Crystal; Space group; Theory; Formation energy [eV per atom]
La2CuZrO6; #11; r²SCAN; -3.15